Relaxed structures from a DFT study of these cases:
- an O vacancy with added H near the interface of amorphous Al2O3 on SnO(001)
- an O vacancy near the interface of amorphous Al2O3 on SnO(001)

They can include metastable forms and reference structures, such as a clean host or a free molecule. Learned potentials proposed many of the starting structures, and made any amorphous part.

A periodic cell (Al50HO122Sn48, charge +2, net moment 1 μB), relaxed in r2SCAN+rVV10:
221
Lattice="10.7281 0 0 0 10.7281 0 0 0 28.4067" pbc="T T T"
Sn 9.971 4.753 1.633
Sn 7.176 7.443 1.641
Sn 9.754 10.117 1.649
Sn 1.771 2.005 1.706
Sn 7.103 2.026 1.656
Sn 4.543 4.669 1.666
Sn 1.861 7.416 1.853
Sn 4.334 10.02 1.861
O 8.559 3.423 2.726
O 5.934 6.029 2.81
O 8.618 6.105 2.771
O 0.393 8.783 2.827
O 0.336 0.719 2.872
O 5.685 0.657 2.85
O 8.357 0.76 2.913
O 3.19 3.336 2.878
O 5.873 3.342 2.936
O 0.502 3.402 2.925
O 3.257 6.014 2.885
O 0.585 6.092 2.941
O 5.764 8.701 2.888
O 8.449 8.79 2.899
O 2.997 0.667 3.004
O 3.068 8.674 3.164
Sn 7.269 4.726 3.922
Sn 4.459 2.027 4.034
Sn 9.787 2.082 3.969
Sn 1.877 4.675 4.027
Sn 9.837 7.426 3.975
Sn 7.099 10.099 4.006
Sn 4.558 7.312 4.059
Sn 1.647 10.095 4.084
Sn 1.78 1.935 6.521
Sn 7.143 2.024 6.452
Sn 4.566 4.662 6.489
Sn 9.956 4.66 6.496
Sn 1.851 7.295 6.519
Sn 7.217 7.393 6.493
Sn 4.425 10.019 6.522
Sn 9.803 10.008 6.484
O 5.748 0.682 7.625
O 8.433 0.683 7.623
O 3.188 3.281 7.607
O 8.565 3.348 7.617
O 8.616 6.029 7.627
O 0.442 8.634 7.618
O 0.376 0.586 7.7
O 3.065 0.603 7.748
O 0.507 3.262 7.741
O 5.881 3.358 7.723
O 0.589 5.95 7.733
O 3.26 5.955 7.698
O 5.939 6.045 7.677
O 3.13 8.632 7.739
O 5.808 8.724 7.671
O 8.498 8.717 7.743
Sn 4.48 1.998 8.785
Sn 9.799 1.961 8.767
Sn 1.918 4.603 8.818
Sn 7.269 4.697 8.772
Sn 4.55 7.322 8.803
Sn 9.892 7.328 8.803
Sn 1.738 9.96 8.806
Sn 7.134 10.089 8.776
Sn 9.967 4.483 11.205
Sn 1.957 7.124 11.25
Sn 1.899 1.759 11.328
Sn 4.668 4.356 11.344
Sn 7.09 7.653 11.327
Sn 4.284 9.852 11.309
Sn 9.881 9.94 11.296
Sn 7.312 1.926 11.428
O 8.646 5.878 12.285
O 6.019 9.379 12.311
O 0.641 3.139 12.427
O 8.683 3.178 12.406
O 3.343 5.745 12.434
O 0.631 5.814 12.412
O 0.495 8.469 12.352
O 0.5 0.464 12.457
O 8.492 0.505 12.522
O 3.402 3.022 12.492
O 3.215 8.435 12.545
O 8.585 8.574 12.621
O 3.234 0.388 12.716
O 6.082 6.647 12.826
O 6.087 1.521 13.431
Sn 7.141 4.839 13.438
Sn 9.928 7.128 13.359
Sn 1.947 4.46 13.561
Sn 9.977 1.915 13.675
Sn 1.718 9.773 13.724
Sn 7.331 9.964 13.811
Sn 4.321 7.089 13.883
Sn 4.025 1.784 14.136
H 6.582 2.007 14.111
O 10.482 4.545 15.603
Al 10.403 6.51 15.903
O 1.515 6.237 16.048
O 3.078 8.787 16.366
Al 1.351 4.518 16.569
O 0.1 8.187 16.631
O 2.584 3.437 16.945
O 8.928 6.039 16.892
Al 1.886 7.704 16.959
Al 9.509 4.361 17.087
O 0.542 1.608 17.249
O 8.873 0.023 17.271
O 8.61 2.939 17.518
O 5.798 4.006 17.63
Al 9.855 9.269 17.627
Al 3.854 9.773 17.558
O 3.393 0.697 17.806
Al 2.172 1.972 17.775
Al 9.682 1.498 17.854
O 8.293 8.513 17.934
O 5.632 9.379 17.942
O 0.262 4.686 18.043
Al 7.316 10.191 18.164
Al 6.949 2.943 18.353
O 4.315 6.693 18.447
Al 8.335 6.825 18.37
O 1.685 7.089 18.634
O 6.685 1.204 18.663
O 6.724 6.605 18.869
Al 5.728 5.102 18.997
Al 5.508 7.878 18.952
O 2.995 9.318 19.05
O 10.682 9.412 19.196
Al 0.473 5.896 19.375
O 9.563 1.239 19.57
O 2.182 1.919 19.629
O 9.43 6.163 19.572
Al 3.219 6.143 19.679
Al 2.98 0.254 19.817
O 7.077 4.053 19.77
Al 1.554 8.556 19.924
O 7.659 10.096 19.944
O 1.881 4.983 20.144
Al 6.404 0.759 20.446
O 4.56 5.139 20.405
Al 9.508 10.056 20.443
O 4.537 0.564 20.623
O 5.654 8.377 20.678
Al 2.071 3.283 20.777
O 0.515 7.256 20.768
O 2.964 7.352 21.004
Al 9.951 2.02 21.051
O 1.868 9.984 21.071
O 8.908 8.451 21.293
O 6.22 2.282 21.39
Al 9.376 6.663 21.357
Al 7.194 8.985 21.524
O 0.548 3.041 21.567
Al 7.22 3.872 21.554
O 10.028 0.393 21.807
O 8.82 3.139 21.814
O 3.538 3.153 21.766
Al 4.6 1.778 21.943
O 7.824 5.791 21.875
Al 4.429 7.906 21.895
Al 1.445 6.423 22.085
O 6.83 10.665 22.085
Al 4.312 4.824 22.208
O 10.545 5.572 22.338
O 4.95 6.475 22.716
Al 2.067 9.477 22.737
Al 10.076 3.89 22.922
O 2.594 5.274 22.876
O 3.828 9.201 22.945
O 5.987 4.304 22.989
Al 6.693 6.323 23.135
O 6.866 8.22 23.086
O 1.458 7.843 23.223
Al 10.468 0.569 23.52
O 4.362 1.063 23.533
Al 7.357 0.596 23.6
O 1.33 10.611 23.83
O 10.465 2.287 23.913
O 7.263 2.253 24.116
O 8.921 10.667 24.112
O 9.082 4.391 24.337
Al 4.642 9.963 24.333
O 3.968 3.663 24.619
Al 2.624 4.813 24.613
Al 5.835 3.339 24.661
O 7.109 6.607 24.842
O 6.387 10.382 24.812
Al 1.418 7.436 24.933
Al 6.904 8.42 24.895
Al 3.701 1.823 25.068
O 1.039 4.29 25.182
O 5.105 8.394 25.257
Al 8.355 2.973 25.421
O 2.862 6.425 25.399
O 10.644 6.712 25.471
Al 0.456 2.533 25.563
O 3.565 10.594 25.605
O 2.066 1.825 25.685
Al 10.058 5.015 25.693
O 1.388 8.907 25.806
Al 1.647 10.726 25.788
O 5.258 2.02 25.87
O 6.946 4.009 25.897
Al 9.063 10.587 25.9
O 10.66 0.58 25.974
O 8.447 8.846 26.03
Al 7.035 5.693 26.348
Al 4.293 7.186 26.294
Al 6.285 0.727 26.408
O 7.989 1.168 26.421
O 9.823 3.311 26.447
Al 9.569 7.539 26.681
O 8.739 5.964 26.872
O 5.524 6.217 27.013
Al 3.855 9.978 27.338
O 3.391 8.225 27.431
Al 1.573 8.685 27.583
O 5.485 10.504 27.589
O 2.114 10.398 27.69
O 10.664 8.127 27.913

A periodic cell (Al50HO122Sn48, charge +3), relaxed in r2SCAN+rVV10:
221
Lattice="10.7281 0 0 0 10.7281 0 0 0 28.4067" pbc="T T T"
Sn 7.138 2.196 1.631
Sn 4.553 4.859 1.649
Sn 10 4.919 1.629
Sn 7.192 7.605 1.623
Sn 1.8 2.189 1.709
Sn 9.782 10.275 1.659
Sn 1.857 7.611 1.894
Sn 4.331 10.207 1.852
O 8.587 3.576 2.708
O 8.63 6.259 2.747
O 5.707 0.836 2.806
O 5.944 6.205 2.802
O 5.767 8.881 2.846
O 0.365 0.891 2.852
O 8.393 0.909 2.873
O 3.218 3.531 2.869
O 5.907 3.518 2.888
O 0.537 3.572 2.92
O 3.259 6.222 2.864
O 0.591 6.261 2.936
O 8.454 8.94 2.882
O 0.4 8.955 2.875
O 3.027 0.86 2.998
O 3.077 8.876 3.155
Sn 7.287 4.892 3.902
Sn 4.5 2.216 4.014
Sn 9.812 2.248 3.957
Sn 1.899 4.858 4.026
Sn 4.581 7.5 4.046
Sn 9.829 7.583 3.986
Sn 7.111 10.268 3.98
Sn 1.669 10.294 4.1
Sn 7.193 2.213 6.434
Sn 4.619 4.88 6.441
Sn 1.824 2.147 6.478
Sn 10.002 4.868 6.479
Sn 1.885 7.52 6.515
Sn 7.257 7.601 6.479
Sn 4.466 10.213 6.502
Sn 9.832 10.197 6.489
O 3.236 3.506 7.546
O 0.419 0.802 7.64
O 5.782 0.886 7.591
O 8.471 0.868 7.616
O 8.615 3.543 7.588
O 3.306 6.175 7.645
O 5.979 6.246 7.625
O 8.664 6.229 7.586
O 0.474 8.843 7.625
O 3.11 0.819 7.686
O 0.573 3.488 7.702
O 5.926 3.563 7.665
O 0.647 6.151 7.714
O 3.169 8.841 7.733
O 5.843 8.927 7.651
O 8.521 8.907 7.753
Sn 4.52 2.212 8.733
Sn 9.864 2.17 8.729
Sn 7.303 4.905 8.743
Sn 1.988 4.823 8.772
Sn 4.592 7.514 8.805
Sn 9.922 7.52 8.814
Sn 1.785 10.185 8.796
Sn 7.156 10.28 8.775
Sn 1.717 2.078 11.08
Sn 7.391 2.02 11.168
Sn 10.011 4.756 11.171
Sn 4.564 4.499 11.323
Sn 10.049 10.103 11.288
Sn 7.024 8.003 11.429
Sn 2.053 7.511 11.553
O 3.169 3.177 12.211
Sn 4.308 0.015 12.315
O 0.546 0.789 12.282
O 0.507 3.398 12.325
O 8.575 3.38 12.262
O 8.765 6.014 12.35
O 8.527 0.656 12.377
O 0.387 8.62 12.366
O 0.776 6.009 12.481
O 3.464 5.84 12.593
O 5.962 9.509 12.601
O 6.111 6.666 12.69
O 5.935 1.49 12.758
O 8.499 8.71 12.856
H 5.514 2.302 13.083
O 3.114 8.525 13.178
Sn 7.252 4.912 13.357
Sn 9.96 7.314 13.415
Sn 9.968 2.04 13.516
Sn 2.013 4.475 13.462
Sn 7.438 10.268 13.876
Sn 4.505 7.102 14.012
O 3.7 0.392 14.315
Sn 2.031 9.868 14.523
O 10.483 4.445 15.535
Sn 4.303 2.135 15.732
Al 10.407 6.4 15.858
O 1.55 6.118 16.068
O 2.957 8.775 16.329
Al 1.386 4.365 16.358
O 0.101 8.032 16.695
O 2.568 3.133 16.756
O 8.946 5.865 16.885
Al 9.562 4.199 17.032
Al 1.893 7.558 16.998
O 3.53 0.74 17.18
O 0.507 1.365 17.274
O 8.845 10.565 17.301
O 8.62 2.794 17.502
Al 3.849 9.746 17.502
Al 2.108 1.718 17.746
O 5.66 3.66 17.726
Al 9.815 9.085 17.659
Al 9.64 1.318 17.858
O 5.586 9.28 17.922
O 0.351 4.485 17.958
O 8.239 8.325 17.966
Al 7.294 10.024 18.156
Al 8.29 6.619 18.338
O 4.101 6.857 18.343
Al 6.995 2.729 18.365
O 6.656 1.021 18.657
O 6.619 6.372 18.709
O 1.614 7.012 18.666
Al 5.494 7.734 18.877
O 2.801 9.517 18.924
Al 5.778 4.828 19.045
O 10.627 9.268 19.237
Al 0.464 5.71 19.319
O 2.287 1.705 19.55
O 9.415 5.976 19.54
O 9.504 1.105 19.577
Al 3.193 6.101 19.624
O 7.138 3.88 19.752
Al 1.463 8.429 19.925
O 7.635 9.937 19.942
O 1.92 4.842 20.048
Al 2.885 0.075 20.134
O 4.553 5.09 20.309
Al 6.406 0.586 20.456
Al 9.461 9.903 20.472
O 5.656 8.213 20.617
O 4.52 0.41 20.674
Al 2.103 3.151 20.686
O 0.483 7.081 20.784
O 2.948 7.293 20.957
Al 9.955 1.862 21.054
O 1.818 9.781 21.158
O 6.246 2.135 21.349
Al 9.374 6.494 21.336
O 8.881 8.28 21.289
O 0.593 2.861 21.456
Al 7.174 8.822 21.514
Al 7.25 3.72 21.572
O 3.58 3.035 21.656
O 10.033 0.237 21.809
O 8.845 2.993 21.818
O 7.807 5.631 21.846
Al 4.432 7.78 21.866
Al 4.64 1.676 21.962
Al 1.4 6.264 22.11
O 6.822 10.509 22.08
Al 4.301 4.702 22.156
O 10.53 5.388 22.331
O 4.937 6.33 22.658
O 2.593 5.122 22.83
Al 2.052 9.266 22.825
O 5.962 4.151 22.94
O 3.824 9.057 22.938
Al 10.072 3.735 22.952
Al 6.674 6.173 23.115
O 6.82 8.064 23.063
O 1.44 7.65 23.264
Al 10.466 0.414 23.543
O 4.35 0.942 23.52
Al 7.341 0.447 23.601
O 1.329 10.455 23.842
O 10.507 2.147 23.859
O 7.238 2.114 24.088
O 8.903 10.521 24.095
O 9.049 4.231 24.334
Al 4.63 9.805 24.35
O 3.952 3.511 24.585
Al 2.615 4.667 24.59
Al 5.809 3.189 24.655
O 7.088 6.449 24.816
O 6.368 10.233 24.797
Al 6.88 8.263 24.888
Al 1.398 7.269 24.991
Al 3.685 1.669 25.071
O 1.012 4.155 25.122
O 5.083 8.236 25.235
Al 8.319 2.814 25.438
O 2.853 6.264 25.402
Al 0.45 2.398 25.537
O 10.612 6.56 25.482
O 3.558 10.463 25.603
O 2.051 1.691 25.681
Al 10.019 4.87 25.694
O 1.388 8.759 25.821
Al 1.637 10.584 25.812
O 10.637 0.441 25.911
O 5.244 1.876 25.863
O 6.916 3.863 25.883
Al 9.044 10.432 25.889
O 8.413 8.697 26.002
Al 7.007 5.547 26.338
Al 4.271 7.058 26.311
Al 6.271 0.582 26.402
O 7.974 1.034 26.385
O 9.813 3.158 26.425
Al 9.53 7.396 26.688
O 8.706 5.812 26.857
O 5.509 6.084 26.999
O 3.381 8.107 27.44
Al 3.837 9.86 27.375
Al 1.542 8.567 27.631
O 5.496 10.328 27.558
O 2.086 10.288 27.668
O 10.612 8.025 27.89

A periodic cell (Al50HO122Sn48, charge +2, net moment 1 μB), relaxed in r2SCAN+rVV10:
221
Lattice="10.7281 0 0 0 10.7281 0 0 0 28.4067" pbc="T T T"
Sn 6.966 2.139 1.608
Sn 4.412 4.801 1.618
Sn 9.856 4.904 1.606
Sn 7.089 7.545 1.593
Sn 9.632 10.272 1.62
Sn 1.63 2.197 1.673
Sn 4.202 10.161 1.841
Sn 1.757 7.609 1.851
O 8.416 3.535 2.629
O 5.832 6.128 2.738
O 5.548 0.765 2.806
O 0.193 0.907 2.805
O 8.225 0.867 2.846
O 3.049 3.507 2.841
O 3.147 6.201 2.802
O 8.52 6.222 2.759
O 5.654 8.807 2.779
O 8.344 8.907 2.833
O 0.292 8.968 2.79
O 2.861 0.831 2.91
O 5.732 3.444 2.862
O 0.365 3.589 2.899
O 0.482 6.279 2.871
O 2.971 8.859 3.129
Sn 9.638 2.237 3.928
Sn 7.143 4.831 3.878
Sn 4.325 2.168 3.995
Sn 1.756 4.859 3.998
Sn 4.474 7.442 4.006
Sn 9.728 7.58 3.953
Sn 6.975 10.205 3.958
Sn 1.516 10.291 4.052
Sn 7.004 2.11 6.444
Sn 1.597 2.157 6.441
Sn 4.474 4.792 6.444
Sn 9.826 4.856 6.458
Sn 1.765 7.532 6.481
Sn 7.138 7.497 6.482
Sn 4.301 10.106 6.45
Sn 9.642 10.199 6.492
O 3.042 3.462 7.547
O 8.421 3.487 7.519
O 5.582 0.73 7.567
O 0.215 0.841 7.616
O 2.896 0.774 7.563
O 3.183 6.147 7.598
O 5.867 6.108 7.612
O 0.505 6.209 7.649
O 5.707 8.787 7.57
O 0.333 8.882 7.576
O 8.257 0.803 7.685
O 5.733 3.419 7.68
O 0.367 3.534 7.679
O 8.544 6.168 7.663
O 8.385 8.85 7.748
O 3.029 8.82 7.764
Sn 4.288 2.077 8.678
Sn 1.804 4.836 8.726
Sn 7.154 4.788 8.744
Sn 9.659 2.168 8.756
Sn 4.469 7.442 8.788
Sn 9.816 7.518 8.795
Sn 1.62 10.195 8.75
Sn 6.957 10.171 8.79
Sn 1.704 2.201 10.953
Sn 6.614 2.085 11.127
Sn 4.593 4.588 11.244
Sn 10.065 4.81 11.197
Sn 10.093 10.301 11.4
Sn 6.919 7.57 11.55
Sn 1.987 7.584 11.591
O 3.073 3.269 12.12
O 1.02 0.688 12.253
O 0.199 8.642 12.342
Sn 4.41 10.35 12.281
O 7.995 3.14 12.449
O 0.36 3.321 12.356
O 0.738 6.007 12.384
O 3.419 5.912 12.483
O 6.309 0.543 12.571
O 6.088 5.804 12.578
O 8.806 5.838 12.565
O 5.407 8.524 12.711
H 8.441 2.376 12.87
O 8.21 8.534 12.994
O 9.184 0.597 13.127
Sn 2 4.543 13.392
O 2.758 8.301 13.448
Sn 9.887 7.35 13.486
Sn 7.448 4.774 13.774
Sn 0.115 1.66 13.888
Sn 4.503 7.063 13.952
Sn 7.537 10.299 13.996
O 3.754 0.21 14.293
Sn 2.009 9.766 14.675
Sn 4.28 1.976 15.407
O 10.566 4.566 15.539
Al 10.559 6.534 15.932
O 1.731 6.157 16.161
Al 1.455 4.41 16.33
O 3.14 8.77 16.343
O 2.611 3.17 16.68
O 0.065 8.119 16.653
O 9.004 5.938 16.892
Al 9.619 4.284 17.012
O 3.583 0.796 17.095
Al 2.588 7.322 17.146
O 0.581 1.387 17.325
O 8.891 10.64 17.31
O 8.701 2.852 17.488
Al 3.924 9.852 17.481
Al 9.852 9.138 17.636
Al 2.196 1.793 17.699
O 5.766 3.749 17.709
Al 9.709 1.375 17.88
O 5.631 9.344 17.924
O 0.399 4.534 17.963
O 8.25 8.405 17.996
O 4.066 6.928 18.247
Al 7.347 10.089 18.153
Al 7.067 2.785 18.332
Al 8.32 6.692 18.317
O 6.705 1.085 18.652
O 6.625 6.433 18.672
O 1.681 7.053 18.673
Al 5.526 7.801 18.847
O 2.882 9.576 18.902
Al 5.872 4.854 19.048
O 10.652 9.331 19.233
Al 0.494 5.772 19.296
O 2.373 1.767 19.517
O 9.442 6.049 19.533
O 9.536 1.158 19.596
Al 3.214 6.142 19.654
O 7.216 3.919 19.759
Al 1.476 8.502 19.871
O 7.669 10.004 19.95
Al 2.938 0.131 20.112
O 1.955 4.893 20.055
O 4.609 5.175 20.264
Al 6.451 0.654 20.447
Al 9.497 9.964 20.469
O 5.682 8.256 20.586
O 4.567 0.47 20.666
Al 2.151 3.193 20.661
O 0.526 7.141 20.766
O 3.013 7.349 20.948
Al 10.005 1.905 21.071
O 1.861 9.835 21.123
Al 9.408 6.554 21.321
O 8.912 8.337 21.289
O 6.289 2.194 21.351
O 0.653 2.897 21.448
Al 7.205 8.884 21.495
O 3.636 3.103 21.626
Al 7.303 3.766 21.577
O 10.074 0.279 21.82
O 8.898 3.046 21.821
O 7.844 5.684 21.837
Al 4.483 7.844 21.868
Al 4.68 1.732 21.954
Al 4.339 4.758 22.146
Al 1.432 6.317 22.094
O 6.838 10.564 22.076
O 10.565 5.443 22.315
O 4.97 6.378 22.642
O 2.629 5.177 22.813
Al 2.083 9.322 22.794
O 5.998 4.21 22.931
O 3.855 9.121 22.924
Al 10.115 3.793 22.952
O 6.821 8.117 23.035
Al 6.705 6.221 23.101
O 1.473 7.705 23.241
O 4.372 1.005 23.511
Al 7.358 0.498 23.596
Al 10.495 0.458 23.565
O 10.536 2.2 23.844
O 1.372 10.509 23.82
O 7.261 2.168 24.074
O 8.916 10.567 24.083
O 9.072 4.284 24.318
Al 4.645 9.859 24.352
Al 5.833 3.24 24.648
O 3.979 3.565 24.571
Al 2.642 4.722 24.574
O 7.114 6.507 24.797
O 6.384 10.286 24.788
Al 6.89 8.319 24.868
Al 1.418 7.324 24.97
Al 3.709 1.718 25.069
O 1.032 4.211 25.088
O 5.096 8.282 25.21
Al 8.343 2.864 25.426
O 2.87 6.317 25.382
Al 0.477 2.457 25.519
O 10.629 6.614 25.452
O 3.583 10.526 25.604
O 2.073 1.748 25.67
Al 10.035 4.928 25.68
O 1.413 8.81 25.797
Al 1.668 10.631 25.799
O 10.658 0.486 25.855
O 5.27 1.931 25.855
O 6.943 3.917 25.867
Al 9.06 10.477 25.88
O 8.418 8.746 25.973
Al 7.024 5.601 26.319
Al 4.283 7.115 26.297
Al 6.292 0.636 26.407
O 7.998 1.088 26.367
O 9.84 3.211 26.406
Al 9.537 7.45 26.656
O 8.726 5.862 26.823
O 5.518 6.127 26.963
O 3.392 8.161 27.419
Al 3.849 9.918 27.411
O 5.52 10.366 27.543
Al 1.55 8.617 27.618
O 2.083 10.342 27.642
O 10.605 8.107 27.841

A periodic cell (Al50HO122Sn48, charge +1), relaxed in r2SCAN+rVV10:
221
Lattice="10.7281 0 0 0 10.7281 0 0 0 28.4067" pbc="T T T"
Sn 9.985 4.766 1.631
Sn 7.181 7.465 1.632
Sn 9.745 10.136 1.649
Sn 1.778 2.031 1.709
Sn 7.109 2.052 1.651
Sn 4.55 4.699 1.661
Sn 1.859 7.441 1.855
Sn 4.319 10.059 1.864
O 8.573 3.436 2.714
O 8.629 6.122 2.749
O 5.679 0.689 2.832
O 5.943 6.059 2.8
O 0.383 8.797 2.814
O 0.332 0.734 2.851
O 8.354 0.773 2.902
O 0.515 3.416 2.922
O 3.204 3.367 2.865
O 5.886 3.372 2.918
O 3.263 6.05 2.87
O 0.594 6.107 2.929
O 5.754 8.734 2.852
O 8.44 8.804 2.895
O 2.993 0.699 3.011
O 3.062 8.708 3.148
Sn 7.279 4.75 3.918
Sn 4.47 2.062 4.035
Sn 9.791 2.097 3.968
Sn 1.887 4.697 4.028
Sn 9.835 7.441 3.973
Sn 7.089 10.12 3.999
Sn 4.565 7.345 4.051
Sn 1.636 10.118 4.085
Sn 1.797 1.95 6.516
Sn 7.164 2.047 6.469
Sn 4.575 4.7 6.508
Sn 9.958 4.661 6.505
Sn 1.863 7.305 6.519
Sn 7.222 7.411 6.502
Sn 9.803 10.015 6.492
Sn 4.432 10.054 6.505
O 5.763 0.711 7.606
O 8.447 0.691 7.639
O 3.205 3.314 7.596
O 8.578 3.357 7.649
O 8.618 6.033 7.633
O 0.45 8.636 7.606
O 5.812 8.756 7.631
O 0.395 0.582 7.682
O 3.076 0.628 7.747
O 0.513 3.257 7.719
O 5.902 3.397 7.715
O 0.59 5.951 7.717
O 3.267 5.994 7.722
O 5.944 6.082 7.698
O 3.137 8.667 7.712
O 8.505 8.722 7.751
Sn 4.496 2.019 8.786
Sn 9.828 1.96 8.78
Sn 1.917 4.611 8.822
Sn 7.273 4.719 8.784
Sn 9.907 7.333 8.801
Sn 4.555 7.372 8.81
Sn 1.753 9.975 8.795
Sn 7.126 10.103 8.78
Sn 10.006 4.468 11.195
Sn 7.166 7.564 11.238
Sn 1.973 1.801 11.303
Sn 1.945 7.114 11.253
Sn 4.351 9.909 11.283
Sn 9.859 9.953 11.284
Sn 7.271 2.035 11.449
Sn 4.799 4.543 11.353
O 8.613 5.904 12.221
O 0.53 0.443 12.402
O 0.676 3.119 12.403
O 0.589 5.776 12.408
O 0.476 8.443 12.353
O 3.188 8.524 12.44
O 5.96 9.21 12.4
O 8.507 0.5 12.531
O 3.434 3.118 12.491
O 8.733 3.194 12.465
O 3.271 5.852 12.548
O 5.925 6.417 12.464
O 8.56 8.546 12.616
O 3.261 0.456 12.707
Sn 9.908 7.107 13.343
O 6.097 1.453 13.42
Sn 7.185 4.75 13.408
Sn 1.978 4.464 13.564
Sn 10.025 1.874 13.652
Sn 4.45 7.263 13.737
Sn 1.732 9.794 13.661
Sn 7.342 9.94 13.793
Sn 4.043 1.853 14.106
H 6.606 1.901 14.114
O 10.457 4.527 15.612
Al 10.378 6.49 15.885
O 1.49 6.223 16.048
O 3.058 8.771 16.395
Al 1.337 4.497 16.547
O 0.078 8.172 16.633
O 8.917 6.03 16.906
O 2.571 3.438 16.991
Al 1.857 7.688 16.95
Al 9.497 4.353 17.095
O 8.862 0.016 17.286
O 0.534 1.591 17.277
O 8.599 2.931 17.54
O 5.782 3.995 17.649
Al 9.845 9.261 17.627
Al 3.841 9.755 17.572
O 3.373 0.678 17.847
Al 2.161 1.966 17.798
Al 9.671 1.49 17.866
O 8.284 8.507 17.948
O 0.252 4.672 18.047
O 5.624 9.37 17.955
Al 7.307 10.18 18.171
Al 6.937 2.938 18.366
Al 8.329 6.817 18.377
O 4.323 6.666 18.465
O 1.683 7.078 18.637
O 6.676 1.196 18.676
O 6.723 6.6 18.891
Al 5.714 5.101 19.005
Al 5.502 7.87 18.962
O 3.013 9.294 19.081
O 10.678 9.403 19.197
Al 0.467 5.883 19.369
O 9.554 1.224 19.585
O 9.425 6.156 19.58
O 2.173 1.909 19.654
Al 3.209 6.129 19.686
Al 2.979 0.244 19.821
O 7.067 4.048 19.782
Al 1.549 8.545 19.926
O 7.652 10.087 19.953
O 1.87 4.976 20.16
O 4.549 5.123 20.419
Al 9.506 10.05 20.445
Al 6.398 0.75 20.455
O 4.532 0.555 20.637
O 5.648 8.368 20.689
Al 2.065 3.275 20.791
O 0.511 7.247 20.773
O 2.959 7.334 21.017
Al 9.947 2.008 21.063
O 1.857 9.972 21.078
O 8.906 8.444 21.299
O 6.213 2.273 21.401
Al 9.376 6.656 21.361
Al 7.191 8.976 21.527
O 0.541 3.033 21.581
Al 7.214 3.864 21.562
O 10.026 0.382 21.818
O 3.53 3.142 21.784
O 8.814 3.129 21.822
O 7.823 5.782 21.883
Al 4.423 7.896 21.902
Al 4.593 1.768 21.954
Al 1.443 6.411 22.086
O 6.826 10.656 22.093
Al 4.306 4.815 22.218
O 10.542 5.563 22.346
O 4.947 6.466 22.725
Al 2.061 9.464 22.741
Al 10.072 3.881 22.928
O 2.59 5.263 22.887
O 5.982 4.295 22.998
O 3.822 9.192 22.952
Al 6.691 6.315 23.14
O 6.868 8.211 23.09
O 1.453 7.83 23.229
Al 10.467 0.556 23.533
O 4.357 1.052 23.544
Al 7.355 0.584 23.607
O 1.329 10.598 23.837
O 10.461 2.276 23.921
O 7.258 2.242 24.119
O 8.917 10.654 24.118
O 9.078 4.378 24.343
Al 4.636 9.951 24.345
O 3.964 3.651 24.631
Al 2.62 4.802 24.624
Al 5.831 3.327 24.668
O 7.111 6.597 24.845
O 6.383 10.371 24.816
Al 1.412 7.424 24.939
Al 6.901 8.41 24.899
Al 3.699 1.808 25.081
O 1.036 4.277 25.191
O 5.102 8.379 25.251
Al 8.352 2.958 25.427
O 2.857 6.414 25.406
O 10.637 6.699 25.469
Al 0.453 2.519 25.571
O 3.566 10.586 25.62
O 2.062 1.813 25.692
Al 10.053 5.003 25.701
O 1.39 8.892 25.814
Al 1.648 10.71 25.805
O 5.258 2.009 25.878
O 6.944 3.997 25.9
Al 9.061 10.572 25.907
O 10.657 0.567 25.973
O 8.441 8.834 26.029
Al 4.289 7.181 26.297
Al 6.286 0.716 26.414
O 7.989 1.159 26.419
Al 7.031 5.681 26.35
O 9.819 3.297 26.452
Al 9.562 7.525 26.683
O 8.736 5.948 26.87
O 5.517 6.203 27.004
O 3.394 8.219 27.434
Al 3.853 9.974 27.371
Al 1.571 8.668 27.6
O 5.496 10.48 27.584
O 2.103 10.387 27.69
O 10.654 8.118 27.904
